DFT results

We ran GGA-PBE on MoNb in P4/mmm, No. 123 (in the unit cell of MoNi) (remark: without LO-TO splitting) and found that its top zone-centre optical mode is 349 1/cm.